Simulation summary

Crystal; Symmetry; System; Method; Remark; Result
amorphous Si3N4 surface with 4.3 NH2 nm⁻² and 4.3 NH nm⁻²; -; inhibitor layer of benzoic acid (bound by PhCOOH + NH2* → C7H5O2* + NH3), surface cell area 1.16 nm²; HSE06-D3(BJ)//r2SCAN+rVV10; "r2SCAN+rVV10 missed its lab check on layers' densities and losses; one patch of a glass that a learned potential made; the slab has a lower form"; saturation uptake per unit area, until sites run out or further molecules gain over 0.6 eV less than the first 4.3 molecules per nm²
reaction Mo(PhEt)* + O* → Mo(cyclo[C(CHCH3)CHCHCHCHCH])* + OH* on Mo(321); -; PhEt: ethylbenzene; rev-vdW-DF2; this method missed its lab check; activation energy relative to the separately adsorbed reactants 1.71 eV
hydroxylated monoclinic HfO2(-111), with 2.3 terminal OH and 2.3 bridging OH per nm²; -; "surface Hf atom (bonded to 6 O and H; 1.6 Å below the adsorbate-free surface's top heavy atom) beside reacted SiH3Cl (split into SiH3 (on Hf and O) and Cl (on Hf)), coverage 0.76 per nm²"; HSE06 ΔSCF on r2SCAN+rVV10 geometries; "its lab check passed, but had no case like this; its calibration, in a metal, may not carry over; other products may be lower; less sure for a transition metal in a compound"; Hf 4f7/2 core-level binding energy (CLBE, from the surface's pre-adsorption vacuum level, aligned to one measured peak) 21.51 eV
a free-standing (001) film of 6 cation layers cut from antipolar orthorhombic (Pbca) Hf0.5Zr0.5O2; -; indexed on a 10.0 × 5.2 × 5.1 Å cell, Hf and Zr in alternate planes, at +3% biaxial strain, bare; r2SCAN+rVV10; not checked against measurements; "mean cation q_Bader (cation layer 1 from the surface, two-face average) 2.57 e; mean cation q_Bader (cation layer 2 from the surface, two-face average) 2.66 e; mean cation q_Bader (cation layer 3 from the surface, two-face average) 2.67 e"
amorphous In-Zn mixed oxide with a molar In-to-Zn ratio of 1:1; -; "O atom (neighbours Zn at 2.01 Å (which has 4 O), In at 2.07 Å (4 O), In at 2.20 Å (6 O); 2.69 Å from the defect) at an O vacancy (charge +2; the missing O was bonded to 2 In and 2 Zn; nearest metals Zn at 2.1 Å, In at 2.3 Å, In at 2.5 Å, Zn at 3.0 Å and Zn at 3.1 Å)"; LAK with a full core hole on r2SCAN geometries; "such values missed their lab check; a learned potential made the glass"; "defect-induced shift of the same atom's O K-edge onset -0.30 eV; change in oxygen K-edge X-ray absorption centroid energy from that of the same atom without the defect -0.54 eV"
gas-phase dissociative ionization e⁻ + LuMe3 → LuMe2⁺ + CH3 + 2 e⁻; -; -; ωB97M-V//ωB97X-D3(BJ); not checked against measurements; thermochemical threshold E_th(0 K) 8.82 eV
diamond cubic Si; Fd-3m, #227; Sb–O complex (Sb_Si–O_i), charge +1, atom: Sb with 4 Si at 2.54 to 2.56 Å and 1 O at 3.26 Å, part of the defect; PBEsol ΔSCF on r2SCAN geometries; "such values missed their lab check, which had only other elements; one k-point can split like atoms by about 0.3 eV"; Sb 3d XPS chemical shift vs. Sb on the Si site (q = +1) -0.10 eV
gas-phase reaction BMe(OH)2 → BMe(OH) + OH; -; -; a collision-limit estimate on ωB97M(2)//PBE0-D3(BJ); not checked against measurements; "log10(k∞,max/s⁻¹) at 200 °C -49.7; log10(k∞,max/s⁻¹) at 300 °C -37.8; log10(k∞,max/s⁻¹) at 400 °C -29.5"
the gas-phase reaction BCl2(OMe) → BCl2 + OMe; -; -; ωB97M-V//PBE0-D3(BJ); not checked against measurements; "enthalpy of bond dissociation at 298 K 568.9 kJ/mol; reaction Gibbs energy, Δ_rG, at T = 298 K and p = 1 bar 518 kJ/mol; reaction Gibbs energy, Δ_rG, at T = 500 K and p = 1 bar 483 kJ/mol; reaction Gibbs energy, Δ_rG, at T = 700 K and p = 1 bar 448 kJ/mol"
gas-phase dissociative ionization e⁻ + Zn(NEt2) → Zn + NEt2⁺ (rearranged) + 2 e⁻; -; -; CCSD(T)//ωB97X-D3(BJ); not checked against measurements; thermochemical threshold E_th(0 K) 5.76 eV
decomposition of surface-bound CH3CHC(O)CHCHCHCH to surface-bound CH3CHC(O)CHCHCHC and hydrogen adatom on Ir(111); -; -; rev-vdW-DF2; this method missed its lab check; barrier height from the adsorbed reactant to the transition state 0.53 eV
bare tungsten(110); -; "reaction MoCl5 → MoCl4* + Cl* at a full inhibitor layer of p-toluidine (bound by toluidine → C7H8N* + ½ H2; 2.0 per nm²), 1.48 nm² surface unit cell, gas-phase pressure of 10 Pa"; transition-state theory on r2SCAN+rVV10; "not checked against measurements; each molecule is taken to wait as the bound ion; the inhibitors move aside, over an unknown barrier; with estimated vibrations"; log10(k_rev/s⁻¹) at 400 °C 3.8
N on O's site in amorphous InGaZnO4 of low density (5.24 g/cm³); -; at an O site originally bonded to Ga at 1.80 Å, Ga at 1.87 Å, Zn at 1.95 Å; DD-PBE0; "a learned potential made the glass; not checked against measurements, and a related check on crystals missed; a single hole may be bound too weakly; one site in one model"; effective electron correlation energy (U) 1.05 eV
zinc-blende GaSb; -; Mg-on-Ga substitution (MgGa), charge state -1, free-carrier scattering neglected, defect concentration 1 × 10²⁰ cm⁻³; HSE06 (partly with r2SCAN force constants) + T-matrix and Boltzmann transport; "the same calculation in r2SCAN missed its lab check on dopants that give free carriers; the defect's scattering is probably a little low"; "mean defect-induced phonon scattering rate at 0.5 THz 0.067 ns⁻¹; mean defect-induced phonon scattering rate at 1 THz 1.6 ns⁻¹; mean defect-induced phonon scattering rate at 1.5 THz 29 ns⁻¹; mean defect-induced phonon scattering rate at 2 THz 34 ns⁻¹; mean defect-induced phonon scattering rate at 3 THz 4.9 ns⁻¹"
an O vacancy near the interface of Al2O3 on 4H-SiC(0001); -; 3.4 Å into the amorphous Al2O3 from interface 1, the Si face, (0001), of 4H-SiC against Al2O3, at a site bonded to 3 Al; HSE; one site in one model; "M_tot (spin) for charge state +1 1 Bohr magnetons; minimum Al–Al distance across the vacancy (q = +1) 2.91 angstrom; max. Hirshfeld spin per atom (Al, q = +1) 0.40 Bohr magnetons"
Si30C10O55H30 model of organosilicate glass (SiCOH) with a methyl-to-silicon ratio of 1:3; -; one CO2 molecule, at the limiting constriction of one model cell, a ring with 11 Si and 11 O, centered 1.64 Å from the closest atom of the gas-free glass, tightest contact O–H at 2.38 Å; r2SCAN+rVV10; "not checked against measurements; the glass is a bond-switching model"; "overall permeation barrier along the optimal minimum-energy path (MEP) through the glass, referenced to the isolated gas species 0.22 eV; bottleneck energy of the easiest diffusion path through the glass, relative to the most stable site 0.65 eV; ZPVE contribution to the permeation energy barrier 0.03 eV"